Simulation summary

amorphous ternary oxide containing gallium and zinc in a mole ratio of 1 to 1, O atom (bonded to 2 Ga and 1 Zn; 3.28 Å from the defect) at interstitial H (charge -1; as a hydroxyl; nearest metals Zn at 2.5 Å, Ga at 2.6 Å, Ga at 2.6 Å, Zn at 2.7 Å and Zn at 2.9 Å); LAK on r²SCAN geometries (remark: such values missed their lab check; a learned potential made the glass; metals trap two of the electrons); quadrupole coupling C_Q of ¹⁷O 6.40 MHz
amorphous-phase Ga2O3, O atom (bonded to 3 Ga at 1.83 to 1.91 Å) (the 5th highest in coupling of 5 such), quenched sample no. 5, free of defects; r²SCAN (remark: such values missed their lab check; a learned potential made the glass); quadrupole coupling C_Q of ¹⁷O 5.62 MHz; field-gradient asymmetry η 0.15
In-Ga-Zn oxide (amorphous, 1:4:1 metal atomic ratio), O atom (bonded to 2 Ga and 1 Zn; 3.03 Å from the defect) at interstitial H (charge +1; as a hydroxyl; nearest metals Ga at 2.3 Å, Ga at 2.4 Å, Zn at 2.5 Å, Zn at 2.6 Å and Ga at 3.1 Å); LAK on r²SCAN geometries (remark: such values missed their lab check; a learned potential made the glass; the sign means little, as η is near 1); quadrupole coupling C_Q of ¹⁷O -4.66 MHz
amorphous ternary oxide containing indium and gallium in a mole ratio of 1 to 5, O atom (bonded to 1 In and 2 Ga; 2.40 Å from the defect) at an O vacancy (charge 0; the missing O was bonded to 3 Ga; nearest metals Ga at 1.5 Å, Ga at 1.5 Å, Ga at 3.4 Å, Ga at 3.7 Å and Ga at 3.7 Å); HSE06 on r²SCAN geometries (remark: such values missed their lab check; a learned potential made the glass; includes a lasting rearrangement of the glass); quadrupole coupling C_Q of ¹⁷O 4.16 MHz